DFT results

crystal & space group & case & method & remark & result \\
\hline
monoclinic HfO2 & P21/c & Si on Hf's site next to a vacancy of Hf, charge -3, spin 1/2, about C1 symmetry, nucleus: Hf with 7 O at 2.04 to 2.27 Å, 4.28 Å from the atom with the most spin & HSE & - & net spin within the atom's Voronoi cell 0.001 electrons; atomic d spin population ρ$_{d}$ (PAW sphere) 0.001 electrons \\
silicon & - & germanium-vacancy complex (Ge$_{Si}$–V$_{Si}$), charge +1, spin 1/2, about Cs symmetry, nucleus: Si with 4 Si at 2.35 to 2.36 Å, 3.84 Å from the atom with the most spin, mean of 2 alike & DD-PBE0 on HSE06 geometries & sensitive to the k-mesh & net spin within the atom's Voronoi cell 0.036 electrons \\
4H-silicon carbide & - & iron-on-silicon substitution (Fe$_{Si}$), 4H polytype, charge 0, spin 2, on the hexagonal site of Si, about Cs symmetry, nucleus: Si with 4 C at 1.86 to 1.89 Å, 3.09 Å from the atom with the most spin, the higher in isotropic coupling's size of 2 such & HSE & - & net spin within the atom's Voronoi cell 0.021 electrons; s-orbital spin population in the atom's PAW sphere 0.003 electrons; spin-up minus spin-down p occupation in the atom's PAW sphere 0.005 electrons; atomic d spin population ρ$_{d}$ (PAW sphere) 0.006 electrons \\